{"formula": "a regular In-O bond near the interface of Al2O3 on cation-terminated In0.5Ga0.5As(001)", "case": "0.5 Å into the amorphous Al2O3 from interface 1, the upper cation-terminated (001) face of In0.5Ga0.5As against Al2O3, total charge 0, reaction: among the atoms of In-O + HF, a step that breaks In-O and F-H and forms O-H", "xc": "r2SCAN+rVV10 + transition-state theory with a kT/h prefactor", "remark": "one path at one site in one model; a more direct path may be much lower; not checked against measurements", "log10 of the zero-point-corrected reverse rate per second (at 125 °C)": -0.2, "log10 of the zero-point-corrected reverse rate per second (at 400 °C)": 5.4}
{"formula": "Si dangling-bond defect with O_3 back-bonding near the interface of nitrided SiO2 on Si0.75Ge0.25(110) under strain to Si", "case": "6.1 Å into the amorphous SiO2 from interface 1, total charge 0, reaction: Si• + H2O → Si-OH + H", "xc": "HISS + transition-state theory with a kT/h prefactor", "remark": "one path at one site in one model; the bonds that change differ from those named; only one step of a longer route, starting from an intermediate; the products have a lower arrangement; not checked against measurements", "log10 of the zero-point-corrected reverse rate per second (at 125 °C)": -1.1, "log10 of the zero-point-corrected reverse rate per second (at 400 °C)": 4.8}
{"formula": "O vacancy in the interface region of SiO2 on Si(001), model 3", "case": "0.9 Å into the Si from interface 1, total charge 0, reaction: Si-Si + H2O → Si-OH + H-Si", "xc": "r2SCAN + transition-state theory with a kT/h prefactor", "remark": "one path at one site in one model; the bonds that change differ from those named; not checked against measurements", "log10 of the zero-point-corrected reverse rate per second (at 125 °C)": -6.1, "log10 of the zero-point-corrected reverse rate per second (at 400 °C)": 1.9}
{"formula": "silicon dangling bond with two Si neighbors and one O neighbor, near the interface between Si(001) and Al2O3", "case": "0.6 Å into the Si from interface 2, the lower (001) face of Si against Al2O3, total charge 0, reaction: Si• + HF → Si-F + H", "xc": "RPBE + transition-state theory with a kT/h prefactor", "remark": "one path at one site in one model; the released atom ends up bonded, not free; an end point may not be fully relaxed; more than one step, with one saddle converged; not checked against measurements", "log10 of the zero-point-corrected reverse rate per second (at 125 °C)": -6.3, "log10 of the zero-point-corrected reverse rate per second (at 400 °C)": 1.8}